Calculated properties

crystal; symmetry; case; theory; remark; result
a free-standing (100) film of 4 cation layers cut from polar orthorhombic (Pca21) Hf0.5Zr0.5O2; -; polar axis c, Hf and Zr in alternate planes, with 2 H2O taken up on each face per 26 Å² cell; PBEsol on r2SCAN+rVV10 geometries; the same calculation in r2SCAN+rVV10 missed its lab check; "surface energy (mean of both faces, relative to the crystal and free H2O at 0 K) -0.13 J/m²; energy change from the bare film (per H2O taken up, negative if favorable) -1.303 eV"
cubic PdAl; P213; (210) surface plane, outer planes as cut: AlPd/AlPd/Pd/Al at depths of 0.0/1.5/1.7/1.8 Å; r2SCAN+rVV10//rev-vdW-DF2; not checked against measurements; surface energy 2.30 J/m²
slab model of the orthorhombic Pbcn ZrO2 (111) surface (free-standing, 5 cation layers); -; top and bottom surfaces each with 1 HF added per 48 Å², Miller indices of the 5.0 × 5.6 × 5.2 Å cell; LDA on r2SCAN+rVV10 geometries; "not checked against measurements; the Pbcn crystal isn't quite a minimum; it may have no barrier to the lower form; only metastable"; "surface energy (mean of both faces, relative to the crystal and free HF at 0 K) 0.59 J/m²; energy relative to the bulk monoclinic (P21/c) phase and free HF at 0 K 376.4 meV per cation; energy change from the bare film (per HF taken up, negative if favorable) -2.592 eV"
free-standing (010) slab of monoclinic (P21/c) HfO2 with 6 cation layers; -; HF uptake: 1 per 26 Å² per face; LDA on r2SCAN+rVV10 geometries; not checked against measurements; "surface energy (mean of both faces, relative to the crystal and free HF at 0 K) 0.35 J/m²; energy relative to the bulk monoclinic (P21/c) phase and free HF at 0 K 96.2 meV per cation; energy change from the bare film (per HF taken up, negative if favorable) -2.272 eV"
a free-standing (001) film of 4 cation layers cut from brookite (Pbca) TiO2; -; indexed on a 9.2 × 5.4 × 5.1 Å cell, bare; r2SCAN on r2SCAN+rVV10 geometries; not checked against measurements; "surface energy (mean of both faces) 1.18 J/m²; magnitude of the difference between its faces' vacuum levels 0.00 eV"
free-standing (110)-cut slab of CaF₂-type CeO2 (Fm-3m) containing 8 cation planes; -; bare slab, in-plane cell relaxed, areas from the unrelaxed cell; r2SCAN+rVV10; not checked against measurements; "surface energy (mean of both faces) 1.39 J/m²; energy relative to the bulk cubic (fluorite, Fm-3m) phase 452.2 meV per cation; magnitude of the difference between its faces' vacuum levels 0.00 eV"